First-principles data

| crystal | symmetry | case | method | mean atomic volume [Å3/atom] |
|---|---|---|---|---|
| InTe2 | P-3m1, no. 164 | -0.5% (10-10) biaxial strain | r²SCAN | 30.5 |
| Au2In | Pnma, no. 62 | - | PET-OMat-S (machine-learned potential) | 19.9 |
| Ni4AgPdSn8 | C2/m, no. 12 | -2% (001) biaxial strain | HISS | 18.6 |
| Yb4SiSe3 | Pmmm, no. 47 | - | PET-OMat-S (machine-learned potential) | 22.9 |